Crystal & Space group & Theory & Result \\
\hline
K$_4$MnRu$_4$(CO$_3$)$_8$·8H$_2$O & #2 & r2SCAN+U+rVV10 & hole mass (at 7° from [011]) 20 m_e; hole mass (at 13° from [01−1]) 42 m_e \\
BaNbF6 & C2/m & DFT-r2SCAN & hole mass (normal to the ab plane) 18 m_e \\
BaTlPS$_4$ & #11 & r2SCAN+rVV10 & hole mass (along b) 0.44 m_e; hole mass (at 3° from a) 3.8 m_e; hole mass (at 3° from the normal to the ab plane) 12 m_e \\
MnMgP$_2$O$_7$ & #5 & r2SCAN+U & hole mass (along b) 5.8 m_e; hole mass (at 4° from a) 15 m_e \\
MgLaH$_5$ & #63 & DFT-r2SCAN & hole mass (along a) 0.48 m_e; hole mass (along c) 0.53 m_e; hole mass (along b) 1.3 m_e \\
K$_2$S$_2$O$_7$ & #15 & DFT-r2SCAN & hole mass (along c) 16 m_e; hole mass (along b) 39 m_e \\
La4V5Si4O22 & P-1 & r2SCAN+U & hole mass (at 9° from b) 1.0 m_e; hole mass (at 10° from the normal to the bc plane) 3.7 m_e \\
PbZrV2O8 & P-3m1 & DFT-r2SCAN & hole mass (in the ab plane) 2.1 m_e; hole mass (along c) 1.6 m_e \\
SnCd$_2$Cs$_2$Te$_4$ & #12 & r2SCAN+rVV10 & hole mass (along b) 0.43 m_e; hole mass (at 8° from c) 0.99 m_e; hole mass (at 8° from the normal to the bc plane) 5.5 m_e \\
C12H18AgN5O3S & Pmn21 & r2SCAN+rVV10 & hole mass (along c) 8.2 m_e; hole mass (along a) 17 m_e; hole mass (along b) 19 m_e \\
LuTlSe$_2$ & #166 & r2SCAN+rVV10 & hole mass (in the ab plane) 0.48 m_e; hole mass (along c) 0.15 m_e \\
NiV$_2$O$_{10}$Se$_2$ & #2 & r2SCAN+U & hole mass (at 12° from b) 1.1 m_e; hole mass (at 12° from [10−1]) 2.2 m_e; hole mass (at 17° from [101]) 6.1 m_e \\
Na2Ca3B5O8(SO4)2(OH)2Cl & C2/c & DFT-r2SCAN & hole mass (along b) 16 m_e \\
SnCs$_2$Te$_4$ & #62 & r2SCAN+rVV10 & hole mass (along c) 0.56 m_e; hole mass (along a) 3.2 m_e; hole mass (along b) 4.6 m_e \\
SrPb2MnCl8 & P2/m & r2SCAN+U+rVV10 & hole mass (at 11° from the normal to the ab plane) 1.4 m_e; hole mass (at 11° from a) 2.6 m_e; hole mass (along b) 4.1 m_e \\
NbAg$_7$S$_6$ & #7 & DFT-r2SCAN & hole mass (at 6° from [10−1]) 2.2 m_e; hole mass (at 25° from the normal to the bc plane) 2.7 m_e; hole mass (along b) 3.8 m_e \\
NaN$_2$O$_8$ & #2 & r2SCAN+rVV10 & hole mass (at 10° from [1−1−1]) 2.9 m_e; hole mass (at 15° from [110]) 7.7 m_e \\
apatite-type Pb$_5$P$_3$O$_{12}$I & - & DFT-r2SCAN & hole mass (along c) 0.23 m_e \\
TlLiPo & #129 & r2SCAN+rVV10 & hole mass (in the ab plane) 0.26 m_e; hole mass (along c) 1.3 m_e \\
C$_6$H$_{11}$Cl$_2$N$_3$O$_{10}$ & #2 & r2SCAN+rVV10 & hole mass (at 24° from a) 42 m_e \\
Tl2RuF6 & C2/m & DFT-r2SCAN & hole mass (at 9° from the normal to the bc plane) 15 m_e; hole mass (along b) 35 m_e; hole mass (at 9° from c) 45 m_e \\
Cs$_3$HClF & #11 & r2SCAN+rVV10 & hole mass (along b) 6.7 m_e \\
SnZnMgF$_6$ & #149 & DFT-r2SCAN & hole mass (in the ab plane) 1.4 m_e; hole mass (along c) 1.1 m_e \\
ReCa$_2$NaO$_6$ & #14 & DFT-r2SCAN & hole mass (along b) 15 m_e; hole mass (at 14° from the normal to the bc plane) 26 m_e; hole mass (at 14° from c) 27 m_e \\